Calculated properties

| Formula | Space group | Functional | Result |
|---|---|---|---|
| Y4GaS3 | I4/mmm | r2SCAN | d$_{NN}$(Y–Ga) 2.81 Å; d$_{NN}$(Y–S) 2.81 Å |
| Np1 O6 Sr2 U1 | P2$_{1}$/c | r²SCAN+U | convex hull distance ΔE$_{hull}$ 10 meV atom⁻¹; mass per unit volume 7.75 g/cc |
| Cl8 K1 Rb4 Tl3 | R$\bar{3}$m | r²SCAN+rVV10 | mean net atomic charge of Rb from Bader analysis 0.85 e; mean net atomic charge of K from Bader analysis 0.86 e; mean net atomic charge of Tl from Bader analysis 0.72 e; mean net atomic charge of Cl from Bader analysis -0.80 e |
| Cu6 Y1 Zn6 | Immm | r2SCAN | lightness (L*) 88; redness (a*) -1; CIE 1976 b* coordinate 10; C*$_{ab}$ 10 |
| Au1 La3 Zn1 | Cmcm | r2SCAN | volume per atom 29.2 Å³/atom |
| Mn1 Na2 Se4 V1 | P2/m | r2SCAN | d$_{NN}$(Mn–Se) 2.59 Å; d$_{NN}$(V–Se) 2.59 Å; d$_{NN}$(Na–Se) 2.93 Å |
| Fe1 Ga3 Rh4 | P4/mmm | r2SCAN | G 89.8 GPa; E 237 GPa; Poisson's ratio 0.32; mass per unit volume 10.4 g/cc; bulk modulus 216 GPa; A$_{U}$ 0.14 |
| palladium cobaltate delafossite | - | r²SCAN+U | imaginary part of the interband dielectric function at 0.5 eV 0.00; imaginary part of the interband dielectric function at 0.75 eV 0.91; imaginary part of the interband dielectric function at 1 eV 5.0; imaginary part of the interband dielectric function at 1.25 eV 3.9; imaginary part of the interband dielectric function at 1.5 eV 7.0; imaginary part of the interband dielectric function at 2 eV 5.0 |